{"compound": "Cu", "space_group": "Fm-3m", "system": "cleavage through a sheet of Sc on Cu sites in the (100) plane, 3.92 Sc per nm² or 1 per 4 primitive cells of the plane, neutral cell, cut between atomic planes 1.79 Å apart", "method": "r2SCAN+rVV10 on r2SCAN geometries", "remark": "the same calculation in r2SCAN missed its lab check", "segregation energy per Sc atom from the bulk to the relaxed fracture surface (negative for an embrittler) [eV]": -0.73, "relative change in relaxed cleavage energy compared with the pristine crystal [%]": -11.2}